DFT results

## NbP2S8 (space group P-4n2)
r2SCAN meta-GGA results
remark: signs depend on the cell's orientation
piezoelectric strain coefficient (d15): -1.6 pC/N
piezoelectric strain coefficient (d31): -1.3 pC/N

## silica (space group C222)
r2SCAN meta-GGA results
remark: signs depend on the cell's orientation
piezoelectric strain coefficient (d14): -0.2 pC/N
piezoelectric strain coefficient (d25): -0.5 pC/N
piezoelectric strain coefficient (d36): 0.0 pC/N

## CsNa3P4O12·4H2O (space group Imm2)
r2SCAN meta-GGA results
remark: signs depend on the cell's orientation
piezoelectric strain coefficient (d15): -9.4 pC/N
piezoelectric strain coefficient (d24): -6.8 pC/N
piezoelectric strain coefficient (d31): -2.0 pC/N
piezoelectric strain coefficient (d32): 1.4 pC/N
piezoelectric strain coefficient (d33): -5.1 pC/N

## Cu4MnSi2S7 (space group C2)
r2SCAN and PBEsol+U results
remark: signs depend on the cell's orientation
piezoelectric strain coefficient (d34): -2.2 pC/N
piezoelectric strain coefficient (d36): -1.1 pC/N

## Co2PdRhO6 (space group R3)
r2SCAN+U and HSE06 results
remark: signs depend on the cell's orientation
piezoelectric strain coefficient (d11): -1.7 pC/N
piezoelectric strain coefficient (d14): -1.3 pC/N
piezoelectric strain coefficient (d15): -2.2 pC/N
piezoelectric strain coefficient (d22): -0.3 pC/N
piezoelectric strain coefficient (d31): -1.0 pC/N
piezoelectric strain coefficient (d33): 1.5 pC/N

## calcium borohydride borate (space group Cmc21)
r2SCAN meta-GGA results
remark: signs depend on the cell's orientation
piezoelectric strain coefficient (d15): -5.9 pC/N
piezoelectric strain coefficient (d24): 7.4 pC/N
piezoelectric strain coefficient (d31): 0.6 pC/N
piezoelectric strain coefficient (d32): 1.9 pC/N
piezoelectric strain coefficient (d33): -1.4 pC/N

## NiAsO3 (space group P1)
r2SCAN+U and HSE06 results
remark: signs depend on the cell's orientation
piezoelectric strain coefficient (d31): 4.4 pC/N
piezoelectric strain coefficient (d32): -2.6 pC/N
piezoelectric strain coefficient (d33): -4.1 pC/N
piezoelectric strain coefficient (d34): -7.7 pC/N
piezoelectric strain coefficient (d35): 1.9 pC/N
piezoelectric strain coefficient (d36): 3.5 pC/N

## AgAlSiS4 (space group I-4)
r2SCAN meta-GGA results
remark: signs depend on the cell's orientation
piezoelectric strain coefficient (d14): -6.0 pC/N
piezoelectric strain coefficient (d15): -5.2 pC/N
piezoelectric strain coefficient (d31): 0.0 pC/N
piezoelectric strain coefficient (d36): -9.0 pC/N

## YScIn2O6 (space group R3)
r2SCAN meta-GGA results
remark: signs depend on the cell's orientation
piezoelectric strain coefficient (d11): -1.9 pC/N
piezoelectric strain coefficient (d14): 1.0 pC/N
piezoelectric strain coefficient (d15): 0.3 pC/N
piezoelectric strain coefficient (d22): 0.3 pC/N
piezoelectric strain coefficient (d31): -0.6 pC/N
piezoelectric strain coefficient (d33): -0.7 pC/N

## TlSbP2Se6 (space group P21)
r2SCAN+rVV10 and r2SCAN results
remark: signs depend on the cell's orientation
piezoelectric strain coefficient (d34): 3.3 pC/N
piezoelectric strain coefficient (d36): -5.6 pC/N

## tugtupite (Na4BeAlSi4O12Cl)
r2SCAN meta-GGA results
remark: signs depend on the cell's orientation
piezoelectric strain coefficient (d14): 4.0 pC/N
piezoelectric strain coefficient (d15): -1.3 pC/N
piezoelectric strain coefficient (d31): -1.9 pC/N
piezoelectric strain coefficient (d36): 4.4 pC/N

## Zr2FeNiSb2 (space group R3m)
r2SCAN meta-GGA results
remark: signs depend on the cell's orientation
piezoelectric strain coefficient (d15): 3.1 pC/N
piezoelectric strain coefficient (d22): 3.2 pC/N
piezoelectric strain coefficient (d31): 1.1 pC/N
piezoelectric strain coefficient (d33): -1.2 pC/N

## Lu15YO24 (space group C2)
r2SCAN meta-GGA results
remark: signs depend on the cell's orientation
piezoelectric strain coefficient (d14): 0.0 pC/N
piezoelectric strain coefficient (d16): 0.3 pC/N
piezoelectric strain coefficient (d21): 0.1 pC/N
piezoelectric strain coefficient (d22): 0.0 pC/N
piezoelectric strain coefficient (d23): 0.0 pC/N
piezoelectric strain coefficient (d25): 0.0 pC/N

## LAMOX (space group P1)
r2SCAN meta-GGA results
remark: signs depend on the cell's orientation
piezoelectric strain coefficient (d31): -4.8 pC/N
piezoelectric strain coefficient (d32): 2.6 pC/N
piezoelectric strain coefficient (d33): 6.2 pC/N
piezoelectric strain coefficient (d34): -0.6 pC/N
piezoelectric strain coefficient (d35): -5.3 pC/N
piezoelectric strain coefficient (d36): 4.0 pC/N

## SrCaMnGaO5 (space group C2)
r2SCAN+U and HSE06 results
remark: signs depend on the cell's orientation
piezoelectric strain coefficient (d34): -0.5 pC/N
piezoelectric strain coefficient (d36): -1.3 pC/N

## MgSnAsP (space group I212121)
r2SCAN+rVV10 and r2SCAN results
remark: signs depend on the cell's orientation
piezoelectric strain coefficient (d14): 2.9 pC/N
piezoelectric strain coefficient (d25): 2.9 pC/N
piezoelectric strain coefficient (d36): 3.0 pC/N

## kurgantaite (SrCaB5O9Cl·H2O)
r2SCAN meta-GGA results
remark: signs depend on the cell's orientation
piezoelectric strain coefficient (d11): 1.2 pC/N
piezoelectric strain coefficient (d12): -0.4 pC/N
piezoelectric strain coefficient (d13): 1.5 pC/N
piezoelectric strain coefficient (d14): -5.5 pC/N
piezoelectric strain coefficient (d15): -1.0 pC/N
piezoelectric strain coefficient (d16): -1.8 pC/N

## ZnGa2Te2S2 (space group P1)
r2SCAN+rVV10 and r2SCAN results
remark: signs depend on the cell's orientation
piezoelectric strain coefficient (d11): 1.8 pC/N
piezoelectric strain coefficient (d12): -0.4 pC/N
piezoelectric strain coefficient (d13): -0.3 pC/N
piezoelectric strain coefficient (d14): -1.0 pC/N
piezoelectric strain coefficient (d15): 1.0 pC/N
piezoelectric strain coefficient (d16): -0.4 pC/N

## chalcopyrite BeSnAs2 (space group I-42d)
r2SCAN meta-GGA results
remark: signs depend on the cell's orientation
piezoelectric strain coefficient (d14): -1.3 pC/N
piezoelectric strain coefficient (d36): -1.2 pC/N

## molybdenum(VI) oxide (space group Pc)
r2SCAN meta-GGA results
remark: signs depend on the cell's orientation
piezoelectric strain coefficient (d31): 88.6 pC/N
piezoelectric strain coefficient (d32): 67.2 pC/N
piezoelectric strain coefficient (d33): -166 pC/N
piezoelectric strain coefficient (d35): -31.7 pC/N

## 4H-tin diselenide
r2SCAN+rVV10 and r2SCAN results
remark: signs depend on the cell's orientation
piezoelectric strain coefficient (d15): 9.0 pC/N
piezoelectric strain coefficient (d31): -0.2 pC/N
piezoelectric strain coefficient (d33): 1.7 pC/N

## HfZrRh2Sb2 (space group R3m)
r2SCAN meta-GGA results
remark: signs depend on the cell's orientation
piezoelectric strain coefficient (d15): 2.2 pC/N
piezoelectric strain coefficient (d22): 1.5 pC/N
piezoelectric strain coefficient (d31): 1.1 pC/N
piezoelectric strain coefficient (d33): -2.2 pC/N

## YScV2O8 (space group I-4m2)
r2SCAN meta-GGA results
remark: signs depend on the cell's orientation
piezoelectric strain coefficient (d15): -0.1 pC/N
piezoelectric strain coefficient (d31): -2.2 pC/N

## NiMnP2O7 (space group C2)
r2SCAN+U and HSE06 results
remark: signs depend on the cell's orientation
piezoelectric strain coefficient (d34): -5.9 pC/N
piezoelectric strain coefficient (d36): -15.8 pC/N

## wurtz-stannite Ag2CdSnS4
r2SCAN+rVV10 and r2SCAN results
remark: signs depend on the cell's orientation
piezoelectric strain coefficient (d15): -18.8 pC/N
piezoelectric strain coefficient (d24): -21.4 pC/N
piezoelectric strain coefficient (d31): -3.6 pC/N
piezoelectric strain coefficient (d32): -9.1 pC/N
piezoelectric strain coefficient (d33): 11.6 pC/N

## BaDyFe4O7 (space group P1)
r2SCAN+U and HSE06 results
remark: signs depend on the cell's orientation
piezoelectric strain coefficient (d31): 7.4 pC/N
piezoelectric strain coefficient (d32): -7.5 pC/N
piezoelectric strain coefficient (d33): -0.9 pC/N
piezoelectric strain coefficient (d34): 2.9 pC/N
piezoelectric strain coefficient (d35): 2.0 pC/N
piezoelectric strain coefficient (d36): -5.9 pC/N

## Nb2Si2O8(SO4) (space group Cc)
r2SCAN meta-GGA results
remark: signs depend on the cell's orientation
piezoelectric strain coefficient (d11): 2.2 pC/N
piezoelectric strain coefficient (d12): 0.0 pC/N
piezoelectric strain coefficient (d13): -2.4 pC/N
piezoelectric strain coefficient (d15): -0.9 pC/N
piezoelectric strain coefficient (d24): 4.8 pC/N
piezoelectric strain coefficient (d26): 2.4 pC/N

## Cu4Ga3AlSe8 (space group P1)
r2SCAN meta-GGA results
remark: signs depend on the cell's orientation
piezoelectric strain coefficient (d11): 0.0 pC/N
piezoelectric strain coefficient (d12): 0.0 pC/N
piezoelectric strain coefficient (d13): 0.0 pC/N
piezoelectric strain coefficient (d14): 0.1 pC/N
piezoelectric strain coefficient (d15): 0.2 pC/N
piezoelectric strain coefficient (d16): -0.3 pC/N

## ZnBeTe2 (space group Pmn21)
r2SCAN+rVV10 and r2SCAN results
remark: signs depend on the cell's orientation
piezoelectric strain coefficient (d15): 3.4 pC/N
piezoelectric strain coefficient (d24): -2.2 pC/N
piezoelectric strain coefficient (d31): 1.1 pC/N
piezoelectric strain coefficient (d32): -1.5 pC/N
piezoelectric strain coefficient (d33): 0.2 pC/N

## BaZnB2O5 (space group C2)
r2SCAN meta-GGA results
remark: signs depend on the cell's orientation
piezoelectric strain coefficient (d14): -5.7 pC/N
piezoelectric strain coefficient (d16): 0.2 pC/N
piezoelectric strain coefficient (d21): -2.3 pC/N
piezoelectric strain coefficient (d22): -2.2 pC/N
piezoelectric strain coefficient (d23): 3.2 pC/N
piezoelectric strain coefficient (d25): -5.9 pC/N

## copper magnesium tin sulfide (space group I-42m)
r2SCAN meta-GGA results
remark: signs depend on the cell's orientation
piezoelectric strain coefficient (d14): -7.8 pC/N
piezoelectric strain coefficient (d36): -3.7 pC/N

## Bi4Te3Se3 (space group Cm)
r2SCAN+rVV10 and r2SCAN results
remark: signs depend on the cell's orientation
piezoelectric strain coefficient (d31): 1.1 pC/N
piezoelectric strain coefficient (d32): -3.7 pC/N
piezoelectric strain coefficient (d33): 3.6 pC/N
piezoelectric strain coefficient (d35): 7.5 pC/N